Computed values

Ba3Au2Sb2 (No. 12); r2SCAN+rVV10; Ba 5d partial density of states at the Fermi level per eV per Ba atom 0.46; Au 5d partial density of states at the Fermi level per eV per Au atom 0.056; Sb 5s partial density of states at the Fermi level per eV per Sb atom 0.044; Sb 5p partial density of states at the Fermi level per eV per Sb atom 0.70
La8Zn2Al (No. 12); DFT (r2SCAN); La 5d partial density of states at the Fermi level per eV per La atom 0.95; La 4f partial density of states at the Fermi level per eV per La atom 0.12; Zn 3d partial density of states at the Fermi level per eV per Zn atom 0.011; Al 3p partial density of states at the Fermi level per eV per Al atom 0.51
Mg2TiTaN4 (No. 10); DFT (r2SCAN); Ti 3d partial density of states at the Fermi level per eV per Ti atom 0.85; Ta 5d partial density of states at the Fermi level per eV per Ta atom 0.59; N 2p partial density of states at the Fermi level per eV per N atom 0.11
NiPd14Cu (No. 38); DFT (r2SCAN); Ni 3d partial density of states at the Fermi level per eV per Ni atom 0.64; Pd 4d partial density of states at the Fermi level per eV per Pd atom 0.99; Cu 3d partial density of states at the Fermi level per eV per Cu atom 0.27
MgNi2In (P4/mmm); DFT (r2SCAN); Ni 3d partial density of states at the Fermi level per eV per Ni atom 0.73; In 5s partial density of states at the Fermi level per eV per In atom 0.070; In 5p partial density of states at the Fermi level per eV per In atom 0.39
LaRhGe2Si (No. 107); DFT (r2SCAN); La 5d partial density of states at the Fermi level per eV per La atom 0.26; La 4f partial density of states at the Fermi level per eV per La atom 0.10; Rh 4d partial density of states at the Fermi level per eV per Rh atom 0.35; Ge 4s partial density of states at the Fermi level per eV per Ge atom 0.054; Ge 4p partial density of states at the Fermi level per eV per Ge atom 0.21; Si 3p partial density of states at the Fermi level per eV per Si atom 0.30
V12Zn3Ge (No. 47); DFT (r2SCAN); V 3d partial density of states at the Fermi level per eV per V atom 1.04; Zn 3d partial density of states at the Fermi level per eV per Zn atom 0.033; Ge 4s partial density of states at the Fermi level per eV per Ge atom 0.021; Ge 4p partial density of states at the Fermi level per eV per Ge atom 0.16
VCrRuGe (No. 216); DFT (r2SCAN); V 3d partial density of states at the Fermi level per eV per V atom 0.41; Cr 3d partial density of states at the Fermi level per eV per Cr atom 0.74; Ru 4d partial density of states at the Fermi level per eV per Ru atom 0.43; Ge 4s partial density of states at the Fermi level per eV per Ge atom 0.003; Ge 4p partial density of states at the Fermi level per eV per Ge atom 0.033
Ti4Al (No. 74); DFT (r2SCAN); Ti 3d partial density of states at the Fermi level per eV per Ti atom 0.69; Al 3p partial density of states at the Fermi level per eV per Al atom 0.16
CaPd5Ga7 (Imm2); DFT (r2SCAN); Ca 3d partial density of states at the Fermi level per eV per Ca atom 0.27; Pd 4d partial density of states at the Fermi level per eV per Pd atom 0.28; Ga 4s partial density of states at the Fermi level per eV per Ga atom 0.052; Ga 4p partial density of states at the Fermi level per eV per Ga atom 0.35
Mg3TiZn8 (No. 156); DFT (r2SCAN); Ti 3d partial density of states at the Fermi level per eV per Ti atom 1.72; Zn 3d partial density of states at the Fermi level per eV per Zn atom 0.008
Hf2Zr4In3C3 (C2/c); DFT (r2SCAN); Hf 5d partial density of states at the Fermi level per eV per Hf atom 0.37; Zr 4d partial density of states at the Fermi level per eV per Zr atom 0.39; In 5s partial density of states at the Fermi level per eV per In atom 0.030; In 5p partial density of states at the Fermi level per eV per In atom 0.11; C 2p partial density of states at the Fermi level per eV per C atom 0.028
Gd2Cr2C3 (No. 12); DFT (r2SCAN); Gd 5d partial density of states at the Fermi level per eV per Gd atom 0.50; Gd 4f partial density of states at the Fermi level per eV per Gd atom 0.034; Cr 3d partial density of states at the Fermi level per eV per Cr atom 1.11; C 2p partial density of states at the Fermi level per eV per C atom 0.10
TaCo4Al3 (No. 139); DFT (r2SCAN); Ta 5d partial density of states at the Fermi level per eV per Ta atom 0.30; Co 3d partial density of states at the Fermi level per eV per Co atom 0.27; Al 3p partial density of states at the Fermi level per eV per Al atom 0.12
V10Si6P (No. 162); DFT (r2SCAN); V 3d partial density of states at the Fermi level per eV per V atom 0.98; Si 3p partial density of states at the Fermi level per eV per Si atom 0.061; P 3p partial density of states at the Fermi level per eV per P atom 0.044
La5Sn2Ge (No. 55); DFT (r2SCAN); La 5d partial density of states at the Fermi level per eV per La atom 0.65; La 4f partial density of states at the Fermi level per eV per La atom 0.055; Sn 5s partial density of states at the Fermi level per eV per Sn atom 0.005; Sn 5p partial density of states at the Fermi level per eV per Sn atom 0.12; Ge 4s partial density of states at the Fermi level per eV per Ge atom 0.019; Ge 4p partial density of states at the Fermi level per eV per Ge atom 0.12